Calculated properties

substrate-free Hf<sub>0.5</sub>Zr<sub>0.5</sub>O<sub>2</sub> film 5 cation layers thick, cut parallel to the (101) plane of the tetragonal P42/nmc crystal, uncapped, 1×2 surface supercell, Hf and Zr each occupying every other cation plane, face indexed on a 3.6 × 3.6 × 5.2 Å lattice; one-shot HSE06 on r2SCAN+rVV10 orbitals and geometries (remark: this method missed its lab check; the k-mesh can miss a band edge); ionization energy (IE) from the bulk VBM to the higher of the two faces' vacuum levels: 8.30 eV; bulk-referenced IP of the surface with the lower vacuum energy: 8.27 eV
isolated ZrO<sub>2</sub>(111) slab of 5 cation planes built from the cubic P-43m phase, at -1.5% biaxial strain, bare, held to its symmetry; one-shot HSE06 on r2SCAN+rVV10 orbitals and geometries (remark: this method missed its lab check; keeps its phase only while its symmetry is held; the k-mesh can miss a band edge); bulk-based ionization potential (IP) of the positive polar face: 8.41 eV; ionisation potential from the bulk valence band maximum at the negatively polarised face: 8.49 eV
isolated HfO<sub>2</sub>(111) slab of 5 cation planes built from the cubic P-43m phase, 2 O replaced by NH on each surface per 44 Å² cell; one-shot HSE06 on r2SCAN+rVV10 orbitals and geometries (remark: not checked against measurements; the film left that phase as it relaxed, and what it became depends on the search; sensitive to the arrangement of H; the k-mesh can miss a band edge); ionisation potential referenced to the higher of the two faces' vacuum levels: 6.73 eV; ionization energy of the surface with the lower vacuum level: 4.80 eV; electron affinity (EA) at the higher-vacuum-level face: 2.93 eV; electron affinity relative to the lower of the film's two vacuum levels: 1.00 eV; calculated electronic band gap (counting any surface states): 3.8 eV